Calculated properties

DFT (r2SCAN) run on amorphous In-Ga-Zn-O (In:Ga:Zn = 2:1:1), In atom (bonded to 5 O; to 6 O without the defect; 2.23 Å from the defect) at an O vacancy (charge +2; the missing O was bonded to 2 In and 2 Ga; nearest metals In at 2.2 Å, In at 2.5 Å, Ga at 2.5 Å, Ga at 2.6 Å and In at 3.0 Å) (remark: such values missed their lab check, which had only other elements; a learned potential made the glass; includes a lasting rearrangement of the glass) finished: quadrupole coupling C_Q of ¹¹⁵In = 258 MHz, field-gradient asymmetry η = 0.10
LAK on r2SCAN geometries run on amorphous In-Ga-Zn oxide (In:Ga:Zn = 4:1:1), In atom (neighbours O at 2.04, 2.12, 2.12 and 2.31 Å; H at 1.87 Å; nearest metal Zn at 3.19 Å; 1.87 Å from the defect) at an O vacancy holding one H (charge +1; as H on metal; the missing O was bonded to 3 In and 1 Zn; nearest metals In at 2.0 Å, In at 2.2 Å, Zn at 2.3 Å, In at 2.4 Å and Zn at 3.2 Å) (remark: such values missed their lab check, which had only other elements; a learned potential made the glass) finished: quadrupole coupling C_Q of ¹¹⁵In = -142 MHz, field-gradient asymmetry η = 0.58
DFT (r2SCAN) run on amorphous In-Ga-Zn oxide (In:Ga:Zn = 3:1:1), In atom (bonded to 5 O and 1 H; to 6 O without the defect; 1.92 Å from the defect) at an O vacancy holding two H (charge 0; as two H on metals; the missing O was bonded to 3 In and 1 Ga; nearest metals Ga at 1.8 Å, In at 2.3 Å, In at 2.7 Å, In at 2.7 Å and In at 3.4 Å) (remark: such values missed their lab check, which had only other elements; a learned potential made the glass) finished: quadrupole coupling C_Q of ¹¹⁵In = 175 MHz, field-gradient asymmetry η = 0.33
HSE06 on r2SCAN geometries run on amorphous InGaZnO4, In atom (bonded to 6 O; 3.08 Å from the defect) at interstitial H (charge +1; as a hydroxyl; nearest metals Ga at 2.4 Å, Zn at 2.5 Å, Zn at 2.7 Å, Zn at 2.8 Å and Ga at 2.9 Å) (remark: such values missed their lab check, which had only other elements; a learned potential made the glass; includes a lasting rearrangement of the glass) finished: quadrupole coupling C_Q of ¹¹⁵In = -79 MHz
LAK on r2SCAN geometries run on amorphous In-Ga-Zn-O (In:Ga:Zn = 2:2:1), In atom (bonded to 5 O; to 6 O without the defect; 3.58 Å from the defect) at interstitial H (charge -1; as H on metal; nearest metals Zn at 1.6 Å, In at 2.3 Å, In at 2.6 Å, Ga at 3.4 Å and In at 3.6 Å) (remark: such values missed their lab check, which had only other elements; a learned potential made the glass; usually not the lowest form at this charge) finished: quadrupole coupling C_Q of ¹¹⁵In = 318 MHz
DFT (r2SCAN) run on amorphous In-Zn oxide (In:Zn = 2:1), In atom (bonded to 5 O; 3.75 Å from the defect) at interstitial H (charge -1; as H on metal; nearest metals In at 1.9 Å, In at 2.1 Å, In at 3.6 Å, In at 3.7 Å and In at 3.8 Å) (remark: such values missed their lab check, which had only other elements; a learned potential made the glass; usually not the lowest form at this charge) finished: quadrupole coupling C_Q of ¹¹⁵In = -294 MHz, field-gradient asymmetry η = 0.34
HSE06 on r2SCAN geometries run on amorphous In-Ga-Zn-O (In:Ga:Zn = 3:1:2), In atom (bonded to 6 O; 3.75 Å from the defect) at interstitial H (charge -1; as H on metal; nearest metals Zn at 1.8 Å, In at 1.8 Å, Ga at 2.3 Å, Zn at 2.6 Å and In at 3.5 Å) (remark: such values missed their lab check, which had only other elements; a learned potential made the glass; usually not the lowest form at this charge) finished: quadrupole coupling C_Q of ¹¹⁵In = -68 MHz
HSE06 on r2SCAN geometries run on amorphous In-Ga-Zn oxide (In:Ga:Zn = 1:3:6), In atom (with a share of the trapped electrons; neighbours O at 2.16, 2.18, 2.24 and 2.43 Å; nearest metal Zn at 2.60 Å; 5.08 Å from the defect) at interstitial H (charge -1; as a hydroxyl; nearest metals Zn at 2.4 Å, Ga at 2.4 Å, Zn at 2.6 Å, Ga at 2.9 Å and Zn at 3.2 Å) (remark: such values missed their lab check, which had only other elements; a learned potential made the glass; it may ionize in a larger cell; metals trap two of the electrons, and in HSE06 such forms are almost never as stable as charge +1) finished: quadrupole coupling C_Q of ¹¹⁵In = -420 MHz, field-gradient asymmetry η = 0.07
DFT (r2SCAN) run on amorphous InGaO_x (In/Ga = 3/1), In atom (bonded to 6 O at 2.06 to 2.34 Å), defect-free, quenched sample 4 (remark: such values missed their lab check, which had only other elements; a learned potential made the glass) finished: quadrupole coupling C_Q of ¹¹⁵In = -140 MHz, field-gradient asymmetry η = 0.76
DFT (r2SCAN) run on amorphous In-Ga-Zn oxide (In:Ga:Zn = 10:1:1), In atom (bonded to 5 O at 2.07 to 2.29 Å), defect-free, quenched sample 3 (remark: such values missed their lab check, which had only other elements; a learned potential made the glass) finished: quadrupole coupling C_Q of ¹¹⁵In = 125 MHz, field-gradient asymmetry η = 0.82
HSE06 on r2SCAN geometries run on amorphous In-Ga-Zn-O (In:Ga:Zn = 2:3:1), In atom (bonded to 6 O; 3.72 Å from the defect) at an O vacancy (charge +2; the missing O was bonded to 2 Ga and 1 Zn; nearest metals Zn at 1.6 Å, Ga at 2.4 Å, Ga at 2.7 Å, Zn at 3.5 Å and Ga at 3.5 Å) (remark: such values missed their lab check, which had only other elements; a learned potential made the glass) finished: quadrupole coupling C_Q of ¹¹⁵In = 184 MHz
HSE06 on r2SCAN geometries run on amorphous InGaO_x (In/Ga = 1/1), In atom (bonded to 6 O at 2.13 to 2.42 Å), defect-free, quenched sample 3 (remark: such values missed their lab check, which had only other elements; a learned potential made the glass) finished: quadrupole coupling C_Q of ¹¹⁵In = 158 MHz